{"formula": "M′-SmTaO4", "xc": "r2SCAN shifted to the HSE06 gap", "refractive index n for 589 nm light polarised at 15° to the c axis": 2.02, "refractive index along the b axis at 589 nm": 2.05, "refractive index at 589 nm in a direction 22° from the a axis": 2.15}
{"formula": "CsPbBrCl2", "sg": "P4/mbm", "xc": "r2SCAN+rVV10 shifted to the HSE06 gap", "no(589 nm)": 1.99, "c-axis refractive index at 589 nm": 2.25}
{"formula": "Tl2MnCrS4", "sg": "Fddd", "xc": "r2SCAN+rVV10 shifted to the HSE06 gap", "na(589 nm)": 4.06, "refractive index along the b axis at 589 nm": 2.61, "c-axis refractive index at 589 nm": 3.38}
{"formula": "C14H18Cl2N2", "sg": "C2", "xc": "r2SCAN+rVV10 shifted to the HSE06 gap", "RI at 589 nm (close to the ab-plane normal)": 1.69, "refractive index along the b axis at 589 nm": 1.81, "refractive index at 589 nm in a direction 7° from the a axis": 1.91}